Simulation summary

Calculations on AgCs2Cl5 (I4mm) with r²SCAN+rVV10 yield an energy above hull (E_hull) of 59 meV/atom, a cohesive energy of the solid of 2.86 eV/atom and a D_calc of 3.56 g/cm³.
Calculations on ordered Cd0.5Zn0.5S (Pmn21) with r2SCAN meta-GGA yield a hole eff. mass (a direction) of 0.39 m0, a hole effective mass along b of 1.9 m0 and a c-axis hole effective mass of 2.0 m0.
With r²SCAN+rVV10, we obtain for Eu2GeSe4 (P21/m) a theoretical energy band gap of 0.11 eV.
Calculations on La6Ir2O (P21/c) with r2SCAN meta-GGA yield a 5d orbital population per La atom (occupied states) of 2.1, a centroid of the occupied La 5d PDOS (EF = 0) of -1.79 eV, a 4f orbital population per La atom (occupied states) of 0.2, a centroid of the occupied La 4f PDOS (EF = 0) of -1.95 eV, a 5d orbital population per Ir atom (occupied states) of 7.9 and a centroid of the occupied Ir 5d PDOS (EF = 0) of -2.68 eV.
With r2SCAN meta-GGA, we obtain for SrRuPF (P4/nmm) a DOS at EF of 0.24 per eV per atom.
Calculations on Ni4Pa3Si4 (Immm) with r2SCAN meta-GGA yield a DOS at EF of 0.76 per eV per atom.
With r²SCAN+U, we obtain for Ti2Cr2La2CaO12 (C2) a cell volume per atom of 11.7 Å3/atom.
Calculations on aluminium antimonate (AlSbO4) (I41md) with r2SCAN meta-GGA yield a C11 of 463 GPa, a C12 of 18.0 GPa, a C13 of 143 GPa, a C33 of 491 GPa, a C44 of 139 GPa and a C66 of 62.8 GPa.
Calculations on AlRu3Y2 (P63/mmc) with r2SCAN meta-GGA yield a plasma frequency of 3.55 eV, an rms electron group velocity at EF of 3.80 ×10⁵ m/s, a product of electrical resistivity ρ and carrier mean free path λ of 15.4 ×10⁻¹⁶ Ω m², a ħω_p,min of 3.12 eV, a highest plasma frequency ωp in any direction of 3.75 eV and a ρ × λ (best axis) of 13.9 ×10⁻¹⁶ Ω m².
Calculations on YPt7Si2 (I4/mmm) with r2SCAN meta-GGA yield an average Bader volume of Y of 12.1 Å³, an average Bader volume of Pt of 19.2 Å³ and an average Bader volume of Si of 7.6 Å³.
Calculations on distrontium cerium oxide (Sr2CeO4) (Pbam) with r2SCAN meta-GGA yield a K/G of 2.07, a speed of sound (longitudinal) of 5.56 km/s, a transverse speed of sound of 3.01 km/s, a Debye velocity of 3.36 km/s, a Debye temperature of 395 K and a minimum lattice contribution to the thermal conductivity of 1.0 W/(m·K).
Calculations on RuCoRbCl6 (C2) with r²SCAN+U+rVV10 yield an energy offset ΔE to the next same-spin valence band of 0.01 eV.
With r2SCAN meta-GGA, we obtain for PtCo8 (I4/mmm) a Pt atomic magnetic moment μ(Pt) of 0.37 μB.
With r2SCAN meta-GGA, we obtain for ZnPd8Ca3 (R3m) an absorptive part of the interband relative permittivity at 3 eV of 9.9 and an absorptive part of the interband relative permittivity at 5 eV of 5.3.
Calculations on ZrTi2Mn (Immm) with r2SCAN meta-GGA yield a C11 of 262 GPa, a C12 of 83.4 GPa, a C13 of 70.9 GPa, a C22 of 220 GPa, a C23 of 87.3 GPa and a C33 of 228 GPa.
With r2SCAN meta-GGA, we obtain for Pt3Fe (Cmmm) a N(EF) including spin-orbit coupling of 0.76 per eV per atom and an E_coh with spin-orbit coupling of 5.21 eV/atom.
With r2SCAN meta-GGA, we obtain for RhFeGe (P4/nmm) a distance between the nearest rhodium and germanium atoms of 2.42 Å and a minimum Fe–Fe interatomic distance of 2.52 Å.
With r²SCAN+rVV10, we obtain for thallium monofluoride (TlF) (Pbcm) a 6s orbital population per Tl atom (occupied states) of 1.7, a band center ε_6s − E_VBM of occupied Tl states of -2.51 eV, a 6p orbital population per Tl atom (occupied states) of 0.7, a band center ε_6p − E_VBM of occupied Tl states of -2.83 eV, a 2p orbital population per F atom (occupied states) of 5.6 and a band center ε_2p − E_VBM of occupied F states of -2.77 eV.
Calculations on SnPdRhTi (I-4m2) with r2SCAN meta-GGA yield a mean Bader charge on titanium atoms of 1.44 e, a mean Bader charge on rhodium atoms of -0.93 e, a mean Bader charge on palladium atoms of -0.75 e and a mean Bader charge on tin atoms of 0.25 e.
With r2SCAN meta-GGA, we obtain for Sn2Ir2La5 (Cmce) a plasma frequency of 2.15 eV, an rms electron group velocity at EF of 2.62 ×10⁵ m/s, a product of electrical resistivity ρ and carrier mean free path λ of 30.9 ×10⁻¹⁶ Ω m², a ħω_p,min of 1.74 eV, a highest plasma frequency ωp in any direction of 2.69 eV and a ρ × λ (best axis) of 21.9 ×10⁻¹⁶ Ω m².
Calculations on Ga3Cr4Sc2C3 (C2/c) with r2SCAN meta-GGA yield a 4p orbital population per Ga atom (occupied states) of 2.4, a centroid of the occupied Ga 4p PDOS (EF = 0) of -3.50 eV, a 2p orbital population per C atom (occupied states) of 3.3 and a centroid of the occupied C 2p PDOS (EF = 0) of -4.00 eV.
Calculations on TlReF6 (R-3m) with r2SCAN meta-GGA yield a NV (300 K) of 1e+21 cm⁻³, an energy offset ΔE to the next same-spin valence band of 0.01 eV and an energy distance to the opposite-spin VBM of 2.73 eV.
With r2SCAN meta-GGA, we obtain for Zn2LaCa2 (Cmcm) a total magnetic moment per atom of 0.00 Bohr magnetons per atom.
With r2SCAN meta-GGA, we obtain for Ga3Rh5 (Cmmm) an average Bader volume of Rh of 15.4 Å³ and an average Bader volume of Ga of 10.9 Å³.